## amorphous InGaZnO₄ (a-InGaZnO₄), Zn atom (with a share of the trapped electrons; neighbours O at 1.94, 2.02 and 2.11 Å; nearest metal Ga at 2.58 Å; 1.56 Å from the defect) at an O vacancy with one H 2.3 Å away (charge -1; as H on metal; the missing O was bonded to 1 In and 2 Ga; the metals nearest to the vacant site are Ga at 1.5 Å, Zn at 1.6 Å, Zn at 2.3 Å, Ga at 2.5 Å and Ga at 3.0 Å)
LAK on r²SCAN geometries results
remark: such values missed their lab check; a learned potential made the glass; metals trap two of the electrons, and in HSE06 such forms are almost never as stable as charge +1
⁶⁷Zn NMR quadrupolar coupling parameter C_Q: -15.9 MHz
asymmetry parameter η of the electric field gradient tensor: 0.82

## bare Al(111) surface, C atom (bonded to 2 F and C, and to Al of the surface; one of 2 alike) of intact adsorbed hexafluorobutadiene, coverage 0.91 per nm²
RPBE ΔSCF on r²SCAN+rVV10 geometries results
remark: not checked against measurements; at best metastable, as a reacted form is lower
vacuum-referenced C 1s binding-energy shift (work function of the adsorbate-free surface added) vs. gas-phase C₄F₆ (C bonded to 2 F and C): -4.17 eV

## bare (0001)-oriented α-Al₂O₃ substrate, ordered monolayer of the carboxylic acid C5H10O2 (R-COOH → RCOO* + H*, R = butyl, H* on a surface anion), 3.41 molecules per nm², 2 per cell
optB88-vdW on rev-vdW-DF2 geometries results
remark: this kind of calculation missed its lab check; such changes were mostly too negative
coating-induced work function change Δφ from the vacuum level shift under flat-band conditions: -0.70 eV

## clean ZrN(100) with adsorbed O₂, coverage 0.73 per nm², intact
r²SCAN+rVV10 results
remark: the program warned about an electronic state
E_def(surface): 0.93 eV
adsorbate strain energy (distortion/interaction analysis): 1.23 eV
E_int between the deformed adsorbate and surface: -6.26 eV
Ec^nl contribution to E_ads: -0.10 eV
change in zero-point energy upon adsorption: 0.05 eV
ω_max of the adsorbate (harmonic): 909 cm⁻¹

## CH₃CH₂CH₂ on Al/Ru-terminated RuAl(110)
r²SCAN+rVV10//rev-vdW-DF2 results
remark: the same calculation in rev-vdW-DF2 missed its lab check; the slab's lower magnetic state isn't used
formation energy (reference species: CH₄(g), H₂(g)): 1.32 eV

## near-interface Si vacancy in Si₂N₂O/Si(001), 0.9 Å into the Si from interface 1, at a site bonded to 2 N + 2 Si, Fermi level at the VBM of Si, against Si
HISS results
remark: one site in one model; a nearby site is lower; a lower state of another sort isn't counted; includes a wider rearrangement of the stack; the carrier is trapped on other atoms nearby; its rebonding leaves an atom further out short of a bond; not checked against measurements
ΔEf, charge state +1: 4.25 eV
ΔEf, charge state 0: 4.88 eV
ΔEf, charge state -1: 6.05 eV

## hexagonal VN [P-6m2], Os replacing vanadium (Os(V))
r²SCAN results
remark: not checked against measurements
defect formation energy of dissolved Os, chemical potentials fixed by bulk Os and bulk V: 3.91 eV

## cubic WN [Pm-3m], Sn replacing N (Sn(N))
r²SCAN results
remark: not checked against measurements
solution energy of Sn relative to bulk Sn and N₂: 6.15 eV

## RP-structured Sr₅Hf₄O₁₃, stress-free, space group Cmc21, the ideal Ruddlesden-Popper cell's axes a ≤ b
GGA-PBEsol results
remark: not checked against measurements
site-averaged Hf polar displacement δa: 0.008 Å
avg. Hf polar shift ∥ b: 0.008 Å
mean polar off-centring of hafnium along the c axis: 0.000 Å
ionic contribution to the polarization based on formal charges: 3.1 μC cm⁻²

## amorphous indium gallium zinc oxide with an atomic ratio of In:Ga:Zn = 4:1:1, O atom (bonded to 2 In and 1 Ga; 3.35 Å from the defect) at an O vacancy (charge 0; the missing O was bonded to 4 In; nearest metals In at 1.6 Å, In at 1.9 Å, In at 2.0 Å, In at 2.7 Å and In at 3.6 Å)
HSE06 on r²SCAN geometries results
remark: such values missed their lab check; a learned potential made the glass
¹⁷O quadrupole coupling C_Q (eQV_zz/h): 6.13 MHz

## clean nickel (111) surface, ordered monolayer of the alcohol C8H18O (R-OH → RO* + ½ H2, R = octyl), 3.85 molecules per nm², 1 per cell
optB88-vdW on rev-vdW-DF2 geometries results
remark: this kind of calculation missed its lab check; such changes were mostly too negative; noisy by about 0.05 eV
change in work function after coating (Δφ): -1.89 eV

## a free-standing (101) film of 6 cation layers cut from rutile (P42/mnm) GeO2, 2×1 cell, with 2 NH3 taken up on each face per 46 Å² cell
one-shot HSE06 on r²SCAN+rVV10 orbitals and geometries results
remark: not checked against measurements
surface energy σ (mean of both faces, relative to the crystal and free NH3 at 0 K): 0.7 J/m^2
ΔE vs. bulk rutile (P42/mnm) + free NH₃ at 0 K: 157.3 meV per cation
average adsorption energy E_ads per NH₃ molecule, referenced to the clean slab (negative if favourable): -1.372 eV

## BH3 adsorbed on Ru(10-15) precovered with 1.8 acac per nm², 1.69 nm² cell, acac: acetylacetonate
optB88-vdW//rev-vdW-DF2 results
remark: the same calculation in rev-vdW-DF2 missed its lab check on clean surfaces; the clean surface's cell may differ in width
adsorption energy difference from the bare surface (positive if weaker): -0.10 eV

## Al₂O₃/GaN(0001) with C_Ga near the interface, 3.3 Å into the GaN from interface 1, the Ga face, (0001), of GaN against Al2O3
TASK results
remark: one site in one model; includes a wider rearrangement of the stack; involves a charge at which the stack's own anions bond to each other; an unsure charge correction; the same calculation in HSE06 missed its lab check
(+4/+3) charge transition level above the VBM of GaN: 0.12 eV
(+3/+1) charge transition level above the VBM of GaN: 0.65 eV

## InAlP2 [P-4m2], Mo on Al's site
r²SCAN results
remark: this charge state isn't settled
Q_Bader(Mo), q = 0: 0.96 e

## interstitial Ge atom in a-SiC:H with 42% H, charge +2, mean over cells' lowest sites
r²SCAN results
remark: the glass is a bond-switching model; charge or spin leaves the guest in some cells
total spin moment M_tot: 0.0 μ_B

## zinc-blende InP [F-43m], interstitial C, in the lowest form on its migration path
HSE results
remark: the same calculation in r2SCAN missed its lab check
Ω_rel at q = 0: 15.6 Å^3

## gaseous Si(OMe)3(dmae)⁺, doublet, cation of: (2-dimethylaminoethoxy)trimethoxysilane
ωB97X-D3(BJ) results
net atomic charge of silicon in the Hirshfeld scheme: 0.56 e
lowest net charge (Hirshfeld) on an individual methoxido ligand: -0.10 e
most positive Hirshfeld fragment charge of a methoxo (OCH₃) ligand: -0.09 e
Hirshfeld charge on the 2-dimethylaminoethoxo ligand: 0.71 e
Hirshfeld spin population on the Si atom: 0.00
sum of Hirshfeld atomic spin populations within each methoxy group: 0

## amorphous indium gallium zinc oxide with an atomic ratio of In:Ga:Zn = 1:1:2, O atom (bonded to 2 In and 1 Ga; 3.57 Å from the defect) at an O vacancy (charge +2; the missing O was bonded to 2 In and 2 Zn; nearest metals Zn at 1.8 Å, In at 2.3 Å, In at 2.3 Å, Zn at 2.8 Å and Ga at 3.3 Å)
r²SCAN results
remark: such values missed their lab check; a learned potential made the glass
¹⁷O quadrupole coupling C_Q (eQV_zz/h): -3.33 MHz
asymmetry parameter η of the electric field gradient tensor: 0.66

## aq. Br₂ oxidation of GaCl₂(H₂O)-NH₂ (Ga-N bond, GaN cluster model), 3 further explicit waters, etchant at 1 mol/L, multistep oxidation
ωB97M-V/C-PCM//B3LYP-D4 results
remark: this method missed its lab check; includes the metal's uptake of water; the metal may hold too few waters
complexation free energy at 25 °C (reactant complex minus separated reactants): 22.5 kJ/mol
relative free energy of intermediate 1 from the separated reactants, bond intact and no new group except water on the metal, 25 °C: 42.1 kJ/mol
second-intermediate Gibbs free energy relative to the reactant asymptote, with the bond whole and no new group other than water on the metal after the oxidant has split, 25 °C: 12.0 kJ/mol
Gibbs free energy of TS3 (Ga-Br bond formation) relative to the separated reactants at 25 °C: 33.0 kJ/mol
Gibbs energy of the third intermediate relative to the separated reactants (with the bond whole and a new group other than water on the metal after the oxidant has split, 25 °C): 19.3 kJ/mol
G_rel of the product complex (25 °C, reference: infinitely separated reactants): 14.0 kJ/mol

## a-SiO₂ (4.1 F/nm²), surface Si atom (bonded to 4 O, and to N of the adsorbate; 1.4 Å below the adsorbate-free surface's top heavy atom) beside intact adsorbed HNMe2, coverage 0.69 per nm²
r²SCAN ΔSCF on r²SCAN+rVV10 geometries results
remark: its lab check passed, but had no case like this; one small patch, and a learned potential made the glass; the surface is metastable, as it has a lower form
Si 2p3/2 core-level binding energy (CLBE, from the surface's pre-adsorption vacuum level, aligned to one measured peak): 109.47 eV
EB(Si 2p3/2) − EB(substrate Si 2p3/2): -0.04 eV
initial-state component of the Si 2p3/2 binding energy shift with respect to the substrate line: 0.16 eV
Si 2p3/2 core-level shift from the substrate line (final-state part only): -0.20 eV

## Mo3Si [Pm-3n], Cu migration by the interstitial mechanism
r²SCAN results
Q_Bader(Cu), lowest-energy state: -0.87 e
magnetic moment of the copper atom in the minimum-energy configuration: 0 μ_B
relaxation volume in the lowest-energy state: 18.3 Å^3
nearest copper-silicon separation in the lowest-energy state: 2.05 Å
nearest copper-molybdenum separation in the lowest-energy state: 2.25 Å

## Al_Ga near the interface of pseudomorphic Al₀.₂₅Ga₀.₇₅N on GaN(0001), 3.6 Å into the GaN from interface 1, the Ga face, (0001), of GaN against Al0.25Ga0.75N, at a site bonded to 4 N
HISS results
remark: one site in one model; shallow levels aren't counted
lowest-energy charge state over the entire GaN bandgap: 0.00 e

## InAlP₂(P-4m2):Te_P 1.56%, 3.4×10²⁰ cm⁻³, ordered alloy, periodic array of neutral dopants, at the undoped r2SCAN lattice, no spin-orbit coupling
r²SCAN results
remark: the same calculation in HSE06 missed its lab check; the sampled k-points may miss some valleys
electron effective mass from the plasma frequency (undoped host in jellium, same n): 0.427 m_0
bare plasma energy of the jellium-doped host at the same electron density: 1.05 eV

## GaN, Ca–P complex (Ca(Ga)–P(N)), net spin 0 μB at charge +1 and 1 μB at charge 0, in a metastable form at charge +1
HSE results
remark: it has rearranged away from the named sites; from an extrapolated curve; such values missed their lab check
E_rel (q = +1, from the q = 0 geometry): 1.26 eV

## fluorinated TiO₂ anatase (001) carrying 4.7 atop F per square nanometre, after each of 4.7 O per square nanometre was replaced by 2 F, reaction O(surface) + 2 HF(g) → 2 F(surface) + H2O(g), 1.28 nm² cell
RPBE//r²SCAN+rVV10 results
remark: not checked against measurements; a rebuilt layer, which a real surface needn't reach
mean ΔE_rxn from zero up to this coverage: -0.87 eV
mean reaction energy between 3.1 nm⁻² and this coverage: -0.99 eV

## the reaction Si3H8* → SiH3SiH2* + SiH3* on Si-terminated tetragonal MoSi2(112) precovered with 14.5 F per nm², 1.24 nm² cell
harmonic transition-state theory on r²SCAN+rVV10//rev-vdW-DF2 results
remark: the same calculation in rev-vdW-DF2 missed its lab check on clean surfaces' barriers; the surface itself rearranges; the layer rearranges into a higher form than its reference, and a lower one may exist; an adsorbed state may be short-lived; the layer has a lower arrangement that the search missed; counts from the reactant's rearranged layer; may include a further rebuilding of the surface; no saddle, and the path may rise further
lg(k_rev/s⁻¹) at 300 °C, site-normalised, unit coverages: -3.8

## V_N near the interface of coherently strained Al₀.₅Ga₀.₅N on GaN(0001), 4.1 Å into the Al0.5Ga0.5N from interface 2, the N face, (000-1), of GaN against Al0.5Ga0.5N, at a site bonded to 2 Al + 2 Ga
HSE results
remark: one site in one model
net spin moment of the cell at charge -1: 0.00 μ_B
minimum cross-vacancy Al-Ga distance, q = -1: 2.72 Å

## IrF₆* → IrF₅* + F* on Ir(211) precovered with 3.7 Al/nm², 1.09 nm² cell
RPBE//rev-vdW-DF2 results
remark: the surface itself rearranges; the clean surface was searched harder than the layer; the clean surface's value is doubtful; it binds differently on the clean surface; the top lies below the separated reactants or products
change in transition-state energy from the clean surface, with both energies relative to the gas: -2.47 eV

## C-type Y₂O₃, Sb replacing Y (Sb(Y)), charge +1, spin 1/2, on the Y site with 6 O at a mean 2.28 Å, about C3 symmetry, nucleus: Y with 6 O at 2.24 to 2.33 Å, 4.01 Å from the atom with the most spin, mean of 3 alike
r²SCAN on HSE06 geometries results
remark: this charge is never the stable one; the isotropic part lacks core polarization
isotropic HFCC of ⁸⁹Y: -2.29 MHz
A_dip(⁸⁹Y) (A∥ = A_iso + 2A_dip): -0.35 MHz

## monoclinic ZrO₂, La–H complex (La(Zr)–Hᵢ), charge +1, spin 1/2, about C1 symmetry, nucleus: Zr with 7 O at 2.03 to 2.45 Å, 2.06 Å from the atom with the most spin
PBEsol on HSE06 geometries results
remark: a lower, rearranged state exists
⁹¹Zr nuclear quadrupole coupling constant (NQCC): 28.7 MHz
local spin population from Voronoi analysis: -0.010 electrons

## Al3Hf [I4/mmm], free-standing 0.94 nm diameter [001] nanowire, D022 structure, 36 atoms per repeat, as Al27Hf9, 300 K, current along the wire
PBEsol on rescaled r²SCAN geometries results
remark: not checked against measurements; partly reconstructed from the ideal cut; a lower structure may have been missed
Sharvin conductance: 2.15 G₀
area-normalized ballistic conductance: 0.241 ×10¹⁵ S/m²
ballistic conductance per unit area relative to bulk: 0.509
CRTA conductivity divided by the bulk value at identical τ: 0.141